Calculated properties

Within r2SCAN + harmonic transition-state theory, a near-interface dangling-bond defect on a Si atom bonded to three O atoms, in SiO₂ on the polar (0001)/(000-1) surfaces of 4H-SiC (4.6 Å into the amorphous SiO2 from interface 1, the Si face, (0001), of 4H-SiC against SiO2, total charge 0, reaction: Si• + H2S → Si-SH + H) (remark: one path at one site in one model; only H's modes are counted; no tunnelling; not checked against measurements) is found to have a factor by which the forward reaction is faster with hydrogen than with deuterium at 125 °C of 4.5, a factor by which the forward reaction is faster with hydrogen than with deuterium at 400 °C of 2.4, a hydrogen/deuterium rate ratio of the back reaction at 125 °C of 1.4 and a hydrogen/deuterium rate ratio of the back reaction at 400 °C of 1.4.
a Ge dangling bond (backed by two Si and one Ge) near the interface of SiO2 on relaxed Si0.5Ge0.5(001) (1.4 Å into the Si0.5Ge0.5 from interface 1, total charge 0, reaction: Ge• + H2O → Ge-OH + H) was studied in r2SCAN + harmonic transition-state theory (remark: one path at one site in one model; the released atom ends up bonded, not free; more than one step, with one saddle converged; only H's modes are counted; no tunnelling; not checked against measurements), where its factor by which the forward reaction is faster with hydrogen than with deuterium at 125 °C equals 7.0, its factor by which the forward reaction is faster with hydrogen than with deuterium at 400 °C equals 3.2, its hydrogen/deuterium rate ratio of the back reaction at 125 °C equals 2.6 and its hydrogen/deuterium rate ratio of the back reaction at 400 °C equals 1.8.
Within r2SCAN + harmonic transition-state theory, an O vacancy near the interface of HfO₂/SiO₂ on the (110) surface of Si (0.5 Å into the amorphous SiO2 from interface 1, the upper (110) face of Si against SiO2, total charge 0, reaction: Si-Si + HF → Si-F + H-Si) (remark: one path at one site in one model; only H's modes are counted; no tunnelling; not checked against measurements) is found to have a factor by which the forward reaction is faster with hydrogen than with deuterium at 125 °C of 2.8, a factor by which the forward reaction is faster with hydrogen than with deuterium at 400 °C of 2.0, a hydrogen/deuterium rate ratio of the back reaction at 125 °C of 2.0 and a hydrogen/deuterium rate ratio of the back reaction at 400 °C of 1.7.
Within r2SCAN + harmonic transition-state theory, a Si dangling bond (backed by three O) near the interface of SiO2 on Si0.75Ge0.25(110) strained to Si (4.3 Å into the amorphous SiO2 from interface 2, total charge 0, reaction: Si-H + HCl → Si-Cl + H2) (remark: one path at one site in one model; the reactants have a lower arrangement; only H's modes are counted; no tunnelling; not checked against measurements) is found to have a factor by which the forward reaction is faster with hydrogen than with deuterium at 125 °C of 2.5 and a factor by which the forward reaction is faster with hydrogen than with deuterium at 400 °C of 2.0.